Simulation summary

compound & symmetry & system & functional & result \\
\hline
AgAl$_{3}$As$_{2}$Te$_{2}$ & P$\bar{4}$m2 & - & HSE06 & calculated largest energy gap near the Fermi level 1.597 eV; calculated E$_{LUMO}$ − E$_{HOMO}$ 1.597 eV \\
intermetallic Ba$_{3}$Sr$_{2}$In$_{4}$(10$\bar{1}$1) & P$\bar{3}$m1 & 9.2-Å-thick slab & r2SCAN & calculated E$_{g}$ 0.00 eV \\